Compound	Space group	System	experiment	Method	Remark	Result
Hf₄TiMo	Amm2	under 8 GPa pressure	-	PBEsol+DMFT	-	maximum long-time d-shell magnetic moment in the paramagnetic phase 0.256 μ_B; largest instantaneous d-shell magnetic moment 1.693 μ_B; quasi-particle mass in units of the bare band mass 1.088
CaCuO₂	Cmmm	(010)-plane biaxial strain: -1.5%	-	MACE-MPA-0 (machine-learned potential)	-	strain energy 5.023 meV per atom; direction-averaged in-plane stress σ_ip (positive for tension) -4.543 GPa
C11H13ClN2O	P-1	+1.5% uniaxial strain along [100], other dimensions held	-	HSE06+D3	doubtful	m_h* (harmonic average over directions) 5.938 m_e
PaAsTe	P4/nmm	-	-	SevenNet-l3i5 (machine-learned potential)	-	volume 25.6 Å^3/atom
L12 Ni3Ge	Pm-3m	-	formation enthalpy = -117 kJ/mol	SOGGA11	doubtful: it includes the strain energy of another functional's geometry	ΔE_f -0.23 eV per atom
WRu	Pm-3m	-	-	AM05+SOC	-	total magnetic moment per atom 0.24 μB/atom
L21 MnCo₂Al	-	(001)-plane biaxial strain: -1.5%	-	GGA-PBEsol	-	calculated band gap E_g 0.00 eV
RuAg₂Cu₃	P3m1	(0001)-plane biaxial strain: +1.2%	-	r²SCAN-L	-	near-Fermi-level density of states (DOS, window half-width ≈ 0.2 eV) 0.535 states/eV per atom; spin polarisation of the electronic states near the Fermi level 4.35 %
Co₃Pt₂PdNi₂	Pmmm	-	-	r²SCAN	-	near-Fermi-level density of states (DOS, window half-width ≈ 0.2 eV) 0.794 states/eV per atom; spin polarisation of the electronic states near the Fermi level -63.97 %; largest on-site spin moment 2.097 μ_B
ScAgAlSn	Pmmm	-	-	OFR2	-	ΔE_f -0.37 eV per atom
NbMo₂O₆	P4₂/mnm	-	-	r²SCAN	-	a 4.902 Å; c lattice constant 8.539 Å; mass per unit volume 6.163 g cm⁻³; nearest-neighbor distance averaged over all atoms 1.978 Å; minimum distance from O to its nearest neighbors 1.938 Å; maximum first-shell O–neighbour separation r_max 2.116 Å
NbMo	Pm-3m	-3% uniaxial strain along [110]	-	GGA-PBEsol	-	lowest optical-branch frequency at the BZ center (negative for an imaginary mode) 253.2 cm^-1
HfIr3	Pm-3m	at 2 GPa	-	HISS+SOC	-	elastic stiffness constant C44 258.2 GPa; Poisson's ratio ν_H in the Hill approximation 0.246; polycrystalline P-wave velocity 5.348 km/s; transverse sound velocity v_t of the polycrystalline aggregate 3.103 km/s; Debye temperature derived from elastic moduli 416.0 K
EuS₂	P2₁/c	-	-	TM	-	largest on-site spin moment 6.166 μ_B
Ti2Mo2CN	Imm2	-4.5% biaxial strain in the (100) plane, other dimensions held	-	GGA-PBEsol	-	near-Fermi-level density of states (DOS, window half-width ≈ 0.2 eV) 0.781 states/eV per atom; strain energy 79.39 meV per atom; direction-averaged in-plane stress σ_ip (positive for tension) -25.39 GPa
VPbGe	P3₁12	-	-	GGA-PBEsol	-	near-Fermi-level density of states (DOS, window half-width ≈ 0.2 eV) 0.744 states/eV per atom; spin polarisation of the electronic states near the Fermi level 23.52 %; largest on-site spin moment 0.361 μ_B